CuCdAlTe3 (Cm)
functional: r²SCAN's bands fitted to HSE06's (with spin-orbit coupling)
electronic band gap used (HSE06 hybrid functional, spin-orbit effects included): 1.36 eV

double perovskite Ba2ZnMoO6, temperature: 900, bands: hse06, carriers: electrons, doping: 19
functional: r²SCAN's bands fitted to HSE06's (with spin-orbit coupling)
electronic band gap used (HSE06 hybrid functional, spin-orbit effects included): 3.61 eV

As2Te2Se (R-3m), temperature: 600, bands: hse06, carriers: holes, doping: 19
functional: r²SCAN's bands fitted to HSE06's (with spin-orbit coupling)
electronic band gap used (HSE06 hybrid functional, spin-orbit effects included): 0.62 eV

ZnIr2Se4 (Fd-3m), temperature: 600, bands: hse06, carriers: electrons, doping: 19
functional: r²SCAN's bands fitted to HSE06's (with spin-orbit coupling)
electronic band gap used (HSE06 hybrid functional, spin-orbit effects included): 1.60 eV

MgTe8 (C2), temperature: 600, bands: hse06, carriers: holes, doping: 19
functional: r²SCAN's bands fitted to HSE06's (with spin-orbit coupling)
electronic band gap used (HSE06 hybrid functional, spin-orbit effects included): 0.85 eV

stannite-type CZGeS
functional: r²SCAN's bands fitted to HSE06's (with spin-orbit coupling)
electronic band gap used (HSE06 hybrid functional, spin-orbit effects included): 1.70 eV

gamma′-GaSe (R-3m), temperature: 900, bands: hse06, carriers: holes, doping: 19
functional: r²SCAN's bands fitted to HSE06's (with spin-orbit coupling)
electronic band gap used (HSE06 hybrid functional, spin-orbit effects included): 2.11 eV

La3BiO7 (Cmcm)
functional: r²SCAN's bands fitted to HSE06's (with spin-orbit coupling)
electronic band gap used (HSE06 hybrid functional, spin-orbit effects included): 2.96 eV

divanadium pentoxide (Cc), temperature: 900, bands: hse06, carriers: electrons, doping: 19
functional: r²SCAN's bands fitted to HSE06's (with spin-orbit coupling)
electronic band gap used (HSE06 hybrid functional, spin-orbit effects included): 2.96 eV

ZnSb2 (Pna21), temperature: 600, bands: hse06, carriers: electrons, doping: 19
functional: r²SCAN's bands fitted to HSE06's (with spin-orbit coupling)
electronic band gap used (HSE06 hybrid functional, spin-orbit effects included): 1.15 eV

Cu3HgZn2GaSiTe8 (P-4), temperature: 600, bands: hse06, carriers: holes, doping: 19
functional: r²SCAN's bands fitted to HSE06's (with spin-orbit coupling)
electronic band gap used (HSE06 hybrid functional, spin-orbit effects included): 0.76 eV

La6TeO12 (R-3), temperature: 900, bands: hse06, carriers: electrons, doping: 19
functional: r²SCAN's bands fitted to HSE06's (with spin-orbit coupling)
electronic band gap used (HSE06 hybrid functional, spin-orbit effects included): 4.57 eV